DFT results

Calculations on the neutral O_i defect in tetragonal intermetallic MgMnAu14 in P4/mmm (32-site supercell) with DFT (PBEsol) (remark: doubtful) yield a M_tot per cell of 8.782 μ_B.

With r2SCAN+D3(BJ), we obtain for the In_Sn defect (site 2 of 2) in trigonal zirconium tin sulfide (Zr2Sn3S10) in P-3m1 (1 out of 9) a substitution energy of 0.80 eV.